With r²SCAN+rVV10, we obtain for one H₂S molecule on a defect-free, unsupported hexagonal SiO₂ bilayer membrane (at the saddle point for passage through the sheet) a shortest distance from the molecule's S to the sheet's O of 2.65 Å, a longest S-H bond length in the molecule of 1.339 Å, a widening of the opening (mean in-plane move of the nearest atoms away from the guest) of 0.10 Å, a largest displacement of an atom of the sheet of 0.27 Å, a deformation energy of the sheet of 0.57 eV and a net spin moment of 0.00 μB.